At the DFT-PBEsol level, an Ag-on-Rh substitution (Ag_Rh) in YRh4B4 [P4_2/nmc, #137] (dopant: Ag, 6.25%) shows a density of states within about 0.4 eV of the Fermi energy of 0.388 states/eV per atom.

At the DFT-HSE06 level, a neutral Ni vacancy in PdNiZn5 [P4/mmm] (28-atom cell) shows a density of states within about 0.4 eV of the Fermi energy of 0.285 states/eV per atom.

According to DFT-r2SCAN, GdCo4B [P6/mmm, #191] has a density of states within about 0.4 eV of the Fermi energy of 0.866 states/eV per atom, an electron spin polarization in an energy window around EF of -56.83 % and a maximum atom-resolved spin moment of 6.886 μ_B.

At the DFT-r2SCAN level, a neutral vacant Pt site (Va_Pt) in Rh2PtIn [P4/mmm, #123] (simulation box of 32 atoms) shows a density of states within about 0.4 eV of the Fermi energy of 0.867 states/eV per atom.

At the BEEF-vdW level, Ni substituting for Co in LaCoPdSb2 [Cmme] (1 in 6) shows a density of states within about 0.4 eV of the Fermi energy of 0.529 states/eV per atom.

According to HSE03, Si substituting for Ga in Pt3GaO8 [R-3m] (1 in 4) has a density of states within about 0.4 eV of the Fermi energy of 0.446 states/eV per atom.

At the rev-vdW-DF2 level, Ti11NbNi12Ag6 [Amm2, #38] shows a density of states within about 0.4 eV of the Fermi energy of 0.849 states/eV per atom.

At the r²SCAN-L level, a Ni-on-Ge substitution (Ni_Ge) in Mg3CuAl3Ge2 [P31m, #157] (1 of 6 replaced) shows a density of states within about 0.4 eV of the Fermi energy of 0.267 states/eV per atom.

According to r²SCAN-L, Ti2AlSn [P4/mmm] has a density of states within about 0.4 eV of the Fermi energy of 0.737 states/eV per atom.

According to HSEsol, a neutral vacant Ga site (Va_Ga) (site 2 of 4) in Ga4N3As [Pmn2_1, #31] (simulation box of 32 atoms) has a density of states within about 0.4 eV of the Fermi energy of 0.200 states/eV per atom.

According to BEEF-vdW, Ni5Cu7 [P3m1, #156] has a density of states within about 0.4 eV of the Fermi energy of 0.888 states/eV per atom, an electron spin polarization in an energy window around EF of -38.05 % and a maximum atom-resolved spin moment of 0.463 μ_B.

According to DFT-PBEsol, an In-on-Ga substitution (In_Ga) in WNi6Ga [P4/mmm, #123] (1 of 4 replaced) has a density of states within about 0.4 eV of the Fermi energy of 0.732 states/eV per atom.